Computed values

1. Mg3VO4 [No. 139]: Meep, on r2SCAN+U with the gap of HSE06 polarization extinction ratio (PER) of the wire grid at 248 nm 6.9 dB, wire grid polarizer transmission (248 nm) 76 %
2. CaBr2·2H2O [No. 60]: HSE06 calculated VBM–CBM gap 5.9 eV
3. Mo2GaC MAX phase [P63/mmc]: phonons alone in r2SCAN, at 300 K r2SCAN electron mean free path at room temperature, including any spin-orbit correction 3.2 nm, phonon contribution to the electrical resistivity at room temperature 31.70 μΩ-cm
4. LaSF (lanthanum fluoride sulfide) [No. 129]: r2SCAN+rVV10 magnetization M 0.0 μB/atom
5. trirutile iron tellurate, (101)-oriented surface: r2SCAN surface formation energy 1.2 J m⁻²
6. Zr2Fe3Ge [P63/mmc], (11-23) surface: r2SCAN surface formation energy 2.3 J m⁻²
7. InAlN2 [No. 33]: r2SCAN r2SCAN electronic dielectric constant 5.46
8. InSbTe3 [No. 160], temperature: 300, bands: hse06: Boltzmann transport at a constant relaxation time (r2SCAN's bands fitted to HSE06's, with spin-orbit coupling) S (undoped, T = 300 K) -89 uV/K